Simulation summary

With DFT (PBEsol), we obtain for monoclinic InScAlN3 [Cm, #8] a volume of 13.3 Å³/atom.
With rigid-ion Morse (force field), we obtain for the tetragonal Zr2SnSiO8 (100) surface [I-4m2, #119] (3.4 Å film) a surface energy of 1.66 J/m2.
With DFT (r2SCAN), we obtain for a neutral Zr-on-Hf antisite (site 2 of 2) in Hf3ZrO8 [P-4m2] (48-atom cell) a mean outward shift of the defect site's first shell of neighbours of 0.013 Å and a largest shift of a host atom of 0.013 Å.
With DFT (PBEsol), we obtain for the delta′-Ti2N (100) surface [I41/amd, #141] (6.2 Å film) a density of states within about 0.2 eV of the Fermi level of 0.616 states/eV per atom.